Calculated properties

MgMnF6 (P312, No. 149) / GGA-PBEsol / cell volume per atom: 11.1 A^3/atom
Cd2SiO4 (I4/mmm, No. 139), using the Ca2SiO4 cell parameters / r²SCAN / bulk modulus B: 192 GPa [experimental value: Cd2SiO4 (thenardite structure, Fddd): bulk modulus 119.5 GPa (high-pressure structure refinement)]
In3Ga3S2Te4 (Cm) / MACE-MPA-0+D3(BJ) (machine-learned potential) (remark: without LO-TO splitting) / maximum zone-center phonon frequency (no LO-TO splitting): 282 cm-1
Rh2AuGe (Fm-3m, No. 225) / SevenNet-0 (machine-learned potential) (remark: without LO-TO splitting) / maximum zone-center phonon frequency (no LO-TO splitting): 136 cm-1